Computed values

1. GeN₂OSi (space group P2₁, #4), (100) slab, 19.1-Å-thick slab: HSE06@PBE ionisation energy 7.73 eV
2. NiAs-type AlAs (space group P63/mmc), (11-20) surface, 7.5 Å film: DFT (PBE) (remark: doubtful: it includes the strain energy of another functional's geometry) surface energy per unit area 0.35 J m⁻²
3. WMo3S4Se4 (space group P3m1), P substituting for Se (site 4 of 4), 25% P: PBE+D3(BJ) unit cell dimension a 3.207 Å, cell length c 24.42 Å, mean dopant–neighbour distance over the 3 closest atoms 2.403 Å, relative change in volume per atom -1.953 %
4. Al₃As₂P (space group P3m1, #156), (112̄0) slab, 4.0-Å-thick slab: HSE06 hybrid DFT calculated direct band gap 2.953 eV
5. IrNi₅Pd₂Si₈ (space group Cm, #8): r2SCAN meta-GGA density of states N(E) averaged over approximately EF ± 0.4 eV 0.278 states/eV per atom, energy of mixing ΔE_mix (reference states: PdNi₃Si₄ and PdIr₃Si₄, both in space group Pm) -2.49 meV/atom
6. ordered AlAs₀.₂₅P₀.₇₅ (space group P4̄3m, #215), neutral Al-site vacancy (V_Al), 32-atom simulation cell: DFT (PBE) mean radial shift ⟨Δr⟩ of the defect's first neighbours (negative if inward) -0.053 Å, maximum displacement of a host atom from its unrelaxed position 0.234 Å
7. CSi₄ (space group C2/m, #12): r2SCAN meta-GGA unit cell dimension a 11.63 Å, b 3.521 Å, cell length c 8.802 Å
8. Sc4AlN5 (space group C2/m), neutral Sc vacancy (site 1 of 2), 30-atom cell, from the pure elements: PET-OMat-S (machine-learned potential) defect formation energy 8.86 eV
9. CN₃Zr₄ (space group R3̄m, #166), neutral N antisite on the C site (N_C), 32-atom simulation cell: DFT (PBE) density of states N(E) averaged over approximately EF ± 0.4 eV 0.290 states/eV per atom
10. rhombohedral lanthanum aluminate, (112̄0) slab, 10.7-Å-thick slab: PBE+D3(BJ) (remark: doubtful: it includes the strain energy of another functional's geometry) surface energy per unit area 1.68 J m⁻²
11. C₃HfNbTa (space group Imm2, #44), (010) slab, 9.0-Å-thick slab: r2SCAN+SOC density of states N(E) averaged over approximately EF ± 0.2 eV 0.223 states/eV per atom
12. Ru₅Si₃ (space group Pbam, #55), (100) slab, 7.8-Å-thick slab: DFT-LDA density of states N(E) averaged over approximately EF ± 0.2 eV 0.862 states/eV per atom
13. cubic perovskite barium titanate: DFT (PBE) frequency of the highest optical mode at Γ in the computed cell 706.4 cm⁻¹
14. LaTaO4 (space group C2/c), neutral Li interstitial, 24-atom cell: DFT-LDA (remark: doubtful) cell spin magnetic moment 0.000 Bohr magnetons, maximum local spin moment 0.000 Bohr magnetons
15. In3Ga2As5 (space group Cm), (010) surface, 8.5 Å film: DFT (PBE) average nearest-neighbor distance 2.537 Å, z_max − z_min of the slab's atomic positions 7.053 Å, shortest nearest-neighbor distance 2.463 Å
16. lithium fluoride (LiF) (space group I4/mmm, #139), neutral Li-site vacancy (V_Li), +0.5% biaxial (001) strain, 32-atom supercell, F-rich conditions: WC (remark: doubtful: it includes the strain energy of another functional's geometry) defect formation energy 0.92 eV
17. Pb₃SeTe₂ (space group P3̄m1, #164), (101̄0) slab, 11.6-Å-thick slab: DFT (PBEsol) surface energy per unit area 0.45 J m⁻²
18. NiAs-type manganese antimonide, (101̄0) slab, 7.1-Å-thick slab: PET-OMat-S (machine-learned potential) surface energy per unit area 0.77 J m⁻²
19. ordered Sc₀.₅Ga₀.₅N (space group Fd3̄m, #227), (001) slab, 10.9-Å-thick slab: DFT (PBE) (remark: doubtful: it includes the strain energy of another functional's geometry) surface energy per unit area 0.82 J m⁻²
20. C₄Mg₃Ru (space group Immm, #71): PW91 (remark: doubtful: it includes the strain energy of another functional's geometry) formation energy 0.14 eV per atom
21. YNiSi3 (space group Cmmm), (100) surface, 7.8 Å film: DFT (PBE) (remark: doubtful: it includes the strain energy of another functional's geometry) surface energy per unit area 1.47 J m⁻²
22. awaruite (FeNi₃): DFT-LDA (remark: doubtful) density of states N(E) averaged over approximately EF ± 0.2 eV 0.757 states/eV per atom
23. ordered Sn₀.₂₅Si₀.₂₅Ge₀.₅ (space group P4̄m2, #115): DFT-LDA compression modulus 69 GPa
24. In₃Sn (space group Cm, #8), (010) slab, 5.5-Å-thick slab: r2SCAN+D3(BJ)+SOC density of states N(E) averaged over approximately EF ± 0.2 eV 0.684 states/eV per atom